Calculated properties

We ran GFN1-xTB (tight binding) on SnBi2Se2Te2 [R3m] (-0.8% biaxial strain in the (0001) plane) and found that its energy relative to the unstrained structure is 0.683 meV/atom and its mean in-plane normal stress in the tension-positive convention is -0.503 GPa.
When hexagonal tungsten disilicide [P6$_2$22] (+1.6% uniaxial strain along [11-20]) is calculated with N12, the energy relative to the unstrained structure is 3.573 meV/atom and the uniaxial stress σ (positive in tension) is 5.497 GPa.
We ran PET-OMat-S (machine-learned potential) on ScGaAl$_2$N$_4$ [Pm] (-1% biaxial strain in the (100) plane) and found that its energy relative to the unstrained structure is 2.487 meV/atom and its mean in-plane normal stress in the tension-positive convention is -3.390 GPa.
When AlIn3N2PAs [P1] (-3% uniaxial strain along [001]) is calculated with r2SCAN, the energy relative to the unstrained structure is 6.604 meV/atom and the uniaxial stress σ (positive in tension) is -3.597 GPa.
We ran rVV10 on Bi2Sb2S3Te3 [R-3m] (+6.75% shear strain between [1-100] and [0001]) and found that its energy relative to the unstrained structure is 11.16 meV/atom and its shearing stress is 1.767 GPa.
When GeSi$_2$C$_3$ [Cm] (-1% biaxial strain in the (001) plane) is calculated with PBEsol, the energy relative to the unstrained structure is 3.364 meV/atom and the mean in-plane normal stress in the tension-positive convention is -4.633 GPa.
We ran MACE-MPA-0 (machine-learned potential) on Hf$_2$NbV$_5$S$_{12}$ [P1] (+1.2% biaxial strain in the (001) plane) and found that its energy relative to the unstrained structure is 1.535 meV/atom and its mean in-plane normal stress in the tension-positive convention is 0.989 GPa.
We ran r2SCAN on MgCa2F6 [P-31m] (+3% uniaxial strain along [0001]) and found that its energy relative to the unstrained structure is 1.992 meV/atom and its uniaxial stress σ (positive in tension) is 1.601 GPa.
We ran PBEsol on Cu$_2$SiS$_3$ [Cmc2$_1$] (-2% uniaxial strain along [100]) and found that its energy relative to the unstrained structure is 2.328 meV/atom and its uniaxial stress σ (positive in tension) is -2.163 GPa.
We ran SCAN on SrMgAl$_4$ [P6/mmm] (+2% uniaxial strain along [11-20], other dimensions held) (remark: doubtful: the k-mesh, or the interpolation on it, may be too coarse) and found that its energy relative to the unstrained structure is 2.049 meV/atom and its uniaxial stress σ (positive in tension) is 1.401 GPa.
When AgBS$_2$ [C2/c] (-1% biaxial strain in the (001) plane) is calculated with rVV10, the energy relative to the unstrained structure is 1.114 meV/atom and the mean in-plane normal stress in the tension-positive convention is -0.911 GPa.
When In$_2$GeTe [I$\bar{4}$2d] (+1.6% biaxial strain in the (001) plane) is calculated with vdW-DF-cx, the energy relative to the unstrained structure is 1.953 meV/atom and the mean in-plane normal stress in the tension-positive convention is 0.756 GPa.
When CuIn2AsSe2 [I-4m2] (-3% biaxial strain in the (001) plane) is calculated with PBEsol+SOC, the energy relative to the unstrained structure is 10.24 meV/atom and the mean in-plane normal stress in the tension-positive convention is -2.209 GPa.
When barium hexafluorostannate [R$\bar{3}$m] (+2% uniaxial strain along [11-20]) is calculated with r2SCAN-L, the energy relative to the unstrained structure is 1.004 meV/atom and the uniaxial stress σ (positive in tension) is 1.409 GPa.
We ran HSE06 on Zr8AgAuIn2 [C2/m] (+3% biaxial strain in the (001) plane) (remark: doubtful) and found that its energy relative to the unstrained structure is 6.314 meV/atom.
When HfZrGe2O8 [I-4m2] (+3% biaxial strain in the (100) plane) is calculated with PET-OMat-S (machine-learned potential), the energy relative to the unstrained structure is 27.35 meV/atom and the mean in-plane normal stress in the tension-positive convention is 11.49 GPa.